Simulation summary

Within DFT-r2SCAN, Ni6MnNb (P4/mmm) is found to have a calculated band-gap energy of 0.00 eV.
Within r2SCAN shifted to the HSE06 gap + spin-orbit coupling, PaPb2AgS5 (Cmc21) is found to have a refractive index at 589 nm for light polarized along a of 3.43, an index of refraction along b at a wavelength of 589 nm of 3.38 and a n (E ∥ c, λ = 589 nm) of 3.08.
Sc4SiS2 (Cmcm) was studied in DFT-r2SCAN, where its unscreened Drude ħω_p equals 2.40 eV, its minimum Drude plasma frequency over polarization directions equals 1.97 eV, its lowest plasmon energy ħω_pl equals 17.56 eV, its solar absorptance at zero transmittance equals 52 %, its visible light transmission (VLT) through a 10 nm film equals 36 % and its width of the photon-energy range with hyperbolic dispersion equals 0.00 eV.
ZnIr2B2 (I4/mmm) was studied in DFT-r2SCAN, where its C11 equals 390 GPa, its C12 equals 158 GPa, its C13 equals 189 GPa, its C33 equals 371 GPa, its C44 equals 158 GPa and its C66 equals 110 GPa.